Computed values

r2SCAN run on cubic Hf3ZrC4 in Pm-3m, cubic (remark: doubtful: it includes the strain energy of another functional's geometry) finished: alloy formation enthalpy from the Fm-3m parent compounds ZrC and HfC = 2.309 meV per atom
LDA run on Be5Pt in F-43m finished: Poisson's ratio (Hill) = 0.138, isotropic aggregate V_P = 7.337 km s⁻¹, transverse elastic wave velocity in the polycrystal = 4.755 km s⁻¹, Θ_D (elastic) = 759.8 K
PBEsol run on trigonal IrRhCu2 in P3m1, trigonal finished: volume per atom = 12.8 Å3/atom
PET-OMAD-S (machine-learned potential) run on hexagonal PtCuAl2 in P-6m2, hexagonal finished: E_form = -0.43 eV per atom